Computed values

transition-state theory with Eckart tunneling on ωB97M-V//ωB97X-D3(BJ) run on metathesis reaction SnCl₄ + SiF₄ → SnCl₃F + SiClF₃ in the gas phase (remark: not checked against measurements) finished: base-10 logarithm of the high-pressure-limit probability of reaction per collision at 100 °C = -21.7, base-10 logarithm of the high-pressure-limit probability of reaction per collision at 200 °C = -18.1, base-10 logarithm of the high-pressure-limit probability of reaction per collision at 300 °C = -15.7, base-10 logarithm of the high-pressure-limit probability of reaction per collision at 400 °C = -14.0
transition-state theory with Eckart tunneling on ωB97M-V//ωB97X-D3(BJ) run on metathesis reaction TiHF₃ + SiH₄ → TiH₂F₂ + SiH₃F in the gas phase (remark: not checked against measurements) finished: base-10 logarithm of the high-pressure-limit probability of reaction per collision at 100 °C = -16.3, base-10 logarithm of the high-pressure-limit probability of reaction per collision at 200 °C = -13.7, base-10 logarithm of the high-pressure-limit probability of reaction per collision at 300 °C = -11.9, base-10 logarithm of the high-pressure-limit probability of reaction per collision at 400 °C = -10.7
transition-state theory with Eckart tunneling on ωB97M-V//ωB97X-D3(BJ) run on the gas-phase addition WOF4 + SiH3N(CH3)2 → W(N(CH3)2)(SiH3O)F4 (remark: not checked against measurements; may be far slower at low pressure) finished: base-10 logarithm of the high-pressure-limit probability of reaction per collision at 100 °C = -9.4, base-10 logarithm of the high-pressure-limit probability of reaction per collision at 200 °C = -8.8, base-10 logarithm of the high-pressure-limit probability of reaction per collision at 300 °C = -8.4, base-10 logarithm of the high-pressure-limit probability of reaction per collision at 400 °C = -8.2
transition-state theory with Eckart tunneling on ωB97M-V//ωB97X-D3(BJ) run on reaction of RuF₅ with CH₃OH to form Ru(CH₃O)F₄ and HF in the gas phase (remark: this method missed its lab check on rates; in ωB97M-V at 300 °C it's limited by collisions, so only an upper bound; overstated, as the saddle lies below the reactants) finished: base-10 logarithm of the high-pressure-limit probability of reaction per collision at 100 °C = 0.0, base-10 logarithm of the high-pressure-limit probability of reaction per collision at 200 °C = 0.0, base-10 logarithm of the high-pressure-limit probability of reaction per collision at 300 °C = 0.0, base-10 logarithm of the high-pressure-limit probability of reaction per collision at 400 °C = 0.0
transition-state theory with Eckart tunneling on ωB97M-V//ωB97X-D3(BJ) run on reaction of SiHF(CH₃)₂ with HF to form SiHF₂CH₃ and CH₄ in the gas phase (remark: this method missed its lab check on rates) finished: base-10 logarithm of the high-pressure-limit probability of reaction per collision at 100 °C = -21.1, base-10 logarithm of the high-pressure-limit probability of reaction per collision at 200 °C = -17.6, base-10 logarithm of the high-pressure-limit probability of reaction per collision at 300 °C = -15.3, base-10 logarithm of the high-pressure-limit probability of reaction per collision at 400 °C = -13.7
transition-state theory with Eckart tunneling on ωB97M-V//ωB97X-D3(BJ) run on reaction of MoF₆ with CH₃SH to form Mo(CH₃S)F₅ and HF in the gas phase (remark: this method missed its lab check on rates) finished: base-10 logarithm of the high-pressure-limit probability of reaction per collision at 100 °C = -14.3, base-10 logarithm of the high-pressure-limit probability of reaction per collision at 200 °C = -12.3, base-10 logarithm of the high-pressure-limit probability of reaction per collision at 300 °C = -11.0, base-10 logarithm of the high-pressure-limit probability of reaction per collision at 400 °C = -10.1
transition-state theory with Eckart tunneling on ωB97M-V//ωB97X-D3(BJ) run on gas-phase reaction Hf(CH3O)(MeCp)2(CH3) + cyclo[CH2SiH2CH2SiH2] → Hf(CH2SiH2CH2SiH2OCH3)(MeCp)2(CH3), second reactant: a molecular model of a carbosilane ring of two Si; surface modeled: a low-k organosilicate (remark: not checked against measurements; part of the path wasn't followed, so the barrier may be higher) finished: base-10 logarithm of the high-pressure-limit probability of reaction per collision at 100 °C = -18.9, base-10 logarithm of the high-pressure-limit probability of reaction per collision at 200 °C = -16.6, base-10 logarithm of the high-pressure-limit probability of reaction per collision at 300 °C = -15.1, base-10 logarithm of the high-pressure-limit probability of reaction per collision at 400 °C = -14.1
transition-state theory with Eckart tunneling on ωB97M-V//ωB97X-D3(BJ) run on metathesis reaction TaBr₅ + SiH₂I₂ → TaBr₄I + SiH₂BrI in the gas phase (remark: not checked against measurements) finished: base-10 logarithm of the high-pressure-limit probability of reaction per collision at 100 °C = -15.4, base-10 logarithm of the high-pressure-limit probability of reaction per collision at 200 °C = -13.5, base-10 logarithm of the high-pressure-limit probability of reaction per collision at 300 °C = -12.3, base-10 logarithm of the high-pressure-limit probability of reaction per collision at 400 °C = -11.4
transition-state theory with Eckart tunneling on ωB97M-V//ωB97X-D3(BJ) run on the gas-phase silylation RuCl4 + SiH2Cl2 → Ru(SiHCl2)Cl3 + HCl (remark: not checked against measurements; a ground state's spin is unsure; part of the path wasn't followed, so the barrier may be higher; needs a change of spin, so may be far slower; a path in another spin may be far faster) finished: common logarithm of the limiting high-pressure reaction probability per collision via the singlet route at 100 °C = -17.1, common logarithm of the limiting high-pressure reaction probability per collision via the singlet route at 200 °C = -14.5, common logarithm of the limiting high-pressure reaction probability per collision via the singlet route at 300 °C = -12.8, common logarithm of the limiting high-pressure reaction probability per collision via the singlet route at 400 °C = -11.6